c-silicon, defect pair of substitutional Bi and interstitial Si (Bi_Si–Si_i), total magnetization (μB): 1 for q = 0, 0 for q = -1 by HSE (remark: it has rearranged away from the named sites; such values missed their lab check) => energy released on relaxing charge state 0 from the equilibrium geometry of charge state -1 to its own 0.04 eV, Huang–Rhys factor S for relaxation in charge state 0 from the geometry of charge state -1 1.8, effective harmonic phonon energy of the q = 0 potential energy curve in the 0/-1 configuration coordinate diagram 20 meV, energy released on relaxing charge state -1 from the equilibrium geometry of charge state 0 to its own 0.03 eV, Huang–Rhys factor S for relaxation in charge state -1 from the geometry of charge state 0 1.8, effective harmonic phonon energy of the q = -1 potential energy curve in the 0/-1 configuration coordinate diagram 19 meV